First-principles data

We ran PBE on Ba4Hf3ZrO10S2 in P4mm (ε_biax = +2% in the (001) plane, all other strains zero) (remark: doubtful) and found that its energy relative to the unstrained cell is 13.42 meV/atom.
When SnGeSi4 in P3m1 (uniaxial [1-100] strain of -1.5%) is calculated with LDA, the energy relative to the unstrained cell is 2.108 meV/atom and the uniaxial stress, positive in tension is -1.922 GPa.
When a two-dimensional (2D) nanosheet of SnSb2S2Te2 (under an in-plane biaxial strain of +2%) is calculated with PBE, the energy relative to the unstrained cell is 5.034 meV/atom, the mean in-plane stress, positive in tension is 1.895 N/m and the hole mass (harmonic mean over directions) is 0.300 m_e.
We ran PBEsol on 2H-SiC (+1% isotropic strain within the (11-20) plane) and found that its energy relative to the unstrained cell is 3.097 meV/atom and its mean in-plane stress, positive in tension is 5.392 GPa.